crystal; symmetry; system; method; remark; result
clean Si(111)(2×2) with adatoms; -; "band of the Si-C stretch of CH3 bonded to Si (mixed with the wag of SiH2 bonded to C and Si; one mode per cell) at the reacting site after the step SiH3CH3(g) → SiH2CH3* + H* (at an adatom and the nearest rest atom (bare Si and bare Si)), 1.5 nm² supercell"; DFT-PBEsol; "not checked against measurements; the product may have lower forms"; infrared intensity I⊥ (per cell, field perpendicular to the surface plane) 7.1 km/mol
boron nitride; F4̄3m, cubic; S–C complex (S_{N}–C_{B}), charge +1, spin 1/2, about C3v symmetry, nucleus: N with 4 B at 1.53 to 1.58 Å, 4.39 Å from the atom with the most spin, mean of 3 alike; r2SCAN on HSE06 geometries; in a test radical the isotropic part was over 25% off the all-electron value; "¹⁴N isotropic hyperfine coupling constant 4.15 MHz; dipolar hyperfine coupling T of ¹⁴N (A∥ = A_iso + 2T) 0.42 MHz"
the gas-phase oxidative addition Rh(hfac)(CO)2 + N2H4 → Rh(hfac)(NH2)2(CO)2; -; hfac: hexafluoroacetylacetonate; ωB97X-D3(BJ); a species has a lower, rearranged form; "ΔrS(298 K, 1 bar) -153.2 J/(mol K); ΣZPE(products) − ΣZPE(reactants) -3.6 kJ/mol"
zinc-blende gallium arsenide; -; H–As complex (Hᵢ–As_{Ga}), charge 0, spin 1/2, about C3v symmetry, nucleus: Ga with 4 As at 2.45 Å, 6.08 Å from the atom with the most spin, mean of 3 alike; hybrid DFT (HSE06); "this charge is never the stable one; rough, as it's sensitive to the k-mesh; the isotropic part lacks core polarization"; "smallest-magnitude principal value of the ⁶⁹Ga hyperfine tensor 9.67 MHz; intermediate-magnitude principal value of the ⁶⁹Ga hyperfine tensor 9.80 MHz; largest-magnitude principal value of the ⁶⁹Ga hyperfine tensor 13.6 MHz"
amorphous oxide with a metal composition of In:Ga:Zn = 4:2:3; -; "Zn atom (neighbours O at 1.91, 1.97, 1.99 and 2.00 Å; nearest metal Ga at 2.97 Å; 3.87 Å from the defect) at an O vacancy holding one H (charge 0; as H on metal; the missing O was bonded to 1 In, 1 Ga and 1 Zn; nearest metals Ga at 2.1 Å, Zn at 2.2 Å, In at 2.5 Å, Zn at 3.0 Å and Zn at 3.5 Å)"; HSE06 on r2SCAN geometries; "not checked against measurements; a learned potential made the glass; it may ionize in a larger cell; the isotropic part lacks core polarization; this form is never the stable one in HSE06"; "isotropic HFCC of ⁶⁷Zn 14.3 MHz; zinc-67 principal hyperfine parameter A of smallest magnitude 13.3 MHz; principal value of A(⁶⁷Zn) with the second-largest magnitude 13.6 MHz; largest-magnitude ⁶⁷Zn A-tensor principal component 16.0 MHz"
gaseous Ti(CH3CH(CH3)O)3(SiH3); -; -; ωB97X-D3(BJ); -; electric dipole magnitude 2.16 D
amorphous SiO₂ with one OH group to six Si, containing one interstitial La atom; -; charge state q = +1, arithmetic mean over cells; DFT (r2SCAN); "not checked against measurements; the glass is a bond-switching model; a saddle is unconfirmed; a lower path may be missing"; Em for migration 10 Å away from the lowest-energy site 4.61 eV
Al(N(CH3)2)3 adsorbed on Al/Sc-terminated Al3Sc(111) precovered with 2.0 acac per nm²; -; 2.03 nm² cell, acac: acetylacetonate; optB88-vdW//rev-vdW-DF2; "the same calculation in rev-vdW-DF2 missed its lab check on clean surfaces; the layer rearranges into a higher form than its reference, and a lower one may exist"; "energy of adsorption (negative = exothermic) -1.96 eV; change in E_ads with respect to the pristine surface (positive = less strongly bound) 0.17 eV"
C-doped Σ9 (114)[11̄0] symmetric tilt grain boundary in fcc Rh; -; interstitial impurity, 0.82 impurity atoms per nm²; PBEsol + Landauer transport; "the same calculation in r2SCAN missed its lab check on pure metals' clean boundaries; may not be converged"; "solute-induced increase in specific grain boundary resistance 0.023 fΩ m²; RA 0.441 fΩ m²; mean electron reflectivity 51.0 %; Landauer conductance per unit cross-sectional area 1.155 ×10¹⁵ S/m²"
reaction [CH3][N]1[SiH]2[N]([CH3])[C]12[CH3]* → cyclo[C(CH3)N(CH3)SiHN(CH3)]* on Ni/Si-terminated NiSi(010) (axes b < a < c); -; -; r2SCAN+rVV10//rev-vdW-DF2; "the same calculation in rev-vdW-DF2 missed its lab check; it probably has a faster way to split; an earlier saddle may be higher; further bonds break past the saddle; the top lies below the separated reactants or products"; transition-state energy referenced to the vapour-phase reactant -3.84 eV
bare In₀.₂₅Ga₀.₇₅N(101̄0); -; "reaction Ga(CH3)3(g) → Ga(CH3)2* + CH3* (dissociative adsorption; Ga(CH3)2 goes to the N atom and CH3 to the Ga atom) at two bonded surface atoms (bare Ga and bare N), surface cell area 1.39 nm²"; ωB97M-V//r2SCAN+rVV10; "not checked against measurements; one random arrangement of the alloy"; "E_ads of the unreacted molecule (negative = bound) -1.88 eV; E_rxn (product vs. separated reactants) -2.63 eV"
Zr(CH₃C(CH₂)CH₃)Cl₃* -> ZrCl₃* + CH₃C(CH₂)CH₃* on D023-ZrAl₃(110), Al terminated; -; -; RPBE//rev-vdW-DF2; -; activation energy from the adsorbed reactant 1.08 eV
amorphous oxide with a metal composition of In:Ga:Zn = 2:3:1; -; Zn atom (bonded to 4 O at 1.94 to 2.12 Å), sample 6, generated by quenching, no defect introduced; DFT (r2SCAN); "such values missed their lab check; a learned potential made the glass"; "QCC C_Q for Zn-67 23.7 MHz; quadrupolar asymmetry 0.66"
monoclinic (P21/c) Hf0.5Zr0.5O2 with Al on 6.25% of the cation sites and F on 3.12% of the anion sites; -; stress-free, one quasi-random Hf15Zr15Al2O62F2 cell; r2SCAN+rVV10; -; "effective CN of Al 5.4; mean bond length around Al 1.932 Å; effective CN of Hf 6.6; mean bond length around Hf 2.122 Å; effective CN of Zr 6.6; mean bond length around Zr 2.131 Å"
TaSi2; P6222; N migration by the interstitial mechanism; r2SCAN+rVV10 on rescaled r2SCAN geometries; "not checked against measurements; a lower path may have been missed"; "migration energy Em within the (001) plane excluding ZPE 0.95 eV; diffusion barrier in the (001) plane with r2SCAN zero-point correction 0.92 eV"
hydroxylated anatase TiO2(001), with 4.7 terminal OH per nm²; -; Hf atom (bonded to 4 O, and to 2 O of the surface) of intact adsorbed Hf(OMe)4, coverage 0.78 per nm²; r2SCAN ΔSCF on r2SCAN+rVV10 geometries; "not checked against measurements; the real surface's full reconstruction is left out; less sure for a transition metal in a compound"; "Hf 4f7/2 core-electron binding-energy shift compared with Hf bonded to 4 O in isolated gas-phase Hf(OMe)4 0.73 eV; initial-state part of the Hf 4f7/2 shift (relative to Hf bonded to 4 O in gaseous Hf(OMe)4) 2.19 eV; final-state (screening) part of the Hf 4f7/2 shift (relative to Hf bonded to 4 O in gaseous Hf(OMe)4) -1.46 eV"
amorphous ternary oxide containing indium and gallium in a mole ratio of 1 to 1; -; "O atom (bonded to 1 In and 2 Ga; 2.74 Å from the defect) at interstitial H (charge -1; as a hydroxyl; nearest metals Ga at 2.4 Å, In at 2.5 Å, In at 2.6 Å, Ga at 2.6 Å and Ga at 2.8 Å)"; HSE06 on r2SCAN geometries; "such values missed their lab check; a learned potential made the glass; it may ionize in a larger cell; metals trap two of the electrons, and in HSE06 such forms are almost never as stable as charge +1; includes a lasting rearrangement of the glass"; nuclear quadrupole coupling constant C_Q of ¹⁷O 5.01 MHz
the reaction SiHCl3* → SiCl3* + H* on Co/Si-terminated CoSi(100) precovered with 3.4 CO per nm²; -; 1.17 nm² cell; rev-vdW-DF2; an earlier saddle may be higher; "Si-H separation at the saddle point for the dissociating bond 3.14 Å; magnitude of the TS imaginary frequency with the slab atoms held fixed 24 cm^-1; net Bader charge of the adsorbate at the transition state -0.55 e; ΔZPE‡ (forward) -0.04 eV"
Al(CH₃CH(CH₂)CH₃)(CH₂CHCH₂) adsorbed at the (101̄1) face of Ni₂Al₃ with Al termination; -; -; r2SCAN+rVV10//rev-vdW-DF2; the same calculation in rev-vdW-DF2 missed its lab check; formation energy referenced to solid Al and gas-phase CH₄ and H₂ 4.52 eV
Fe-substituted 2H-MoSe₂ (P63/mmc, 4.17% of Mo replaced, N_Fe = 6.7×10²⁰ cm⁻³); -; 3D bulk layered phase, charge-neutral ordered dopants, undoped r2SCAN+rVV10 cell, mm2 dopant site, no spin-orbit; TASK on r2SCAN+rVV10 geometries; "not checked against measurements; another form is close in energy, and other methods may prefer it; one dopant per cell can't show mixed charge states"; number of free carriers per dopant atom in the host bands 0.00
ZrN (100) surface, bare before adsorption, with 19.1 × 10¹⁴ H atoms/cm² adsorbed; -; reaction 1/2 H2(g) → H(surface), surface unit cell of 0.84 nm²; RPBE//r2SCAN+rVV10; "not checked against measurements; a rebuilt layer, which a real surface needn't reach"; "mean differential reaction energy over the range from zero to this coverage 0.06 eV; mean energy of reaction for raising the coverage from 14.3 per nm² to this value 0.08 eV"
α-quartz silica; -; vacancy–Ge complex (V_{O}–Ge_{Si}), net magnetization 0 μB (q = +2), 1 μB (q = +1); DFT (r2SCAN); "one charge is never the lowest (negative U); an unsure charge correction; such energies were too low in their lab check"; "vertical transition energy for radiative electron capture, initial charge state +2 2.27 eV; vertical hole photoionization energy of the defect in charge state +2 4.34 eV"
molybdenum mononitride; Pnma, orthorhombic; vacancy-mediated Be diffusion, Mo-site substitution plus Mo vacancy, b < c < a cell convention; optB86b-vdW on r2SCAN geometries; "not checked against measurements; the perfect host can distort, which makes this less sure; a structure wasn't relaxed in its final electronic state"; solute–vacancy binding energy (positive = attractive) 1.10 eV
monoclinic hafnia; P2₁/c, monoclinic; Ta–Si complex (Ta_{Hf}–Si_{Hf}), charge +1, atom: O with 1 Si at 1.70 Å and 3 Hf at 2.37 to 2.79 Å, 1.7 Å from the defect; PBEsol ΔSCF on r2SCAN geometries; such values missed their lab check; "O 1s BE shift referenced to the same crystallographic site in the pristine host 0.50 eV; O 1s core-level binding energy shift relative to the average over O sites in the perfect crystal 0.74 eV"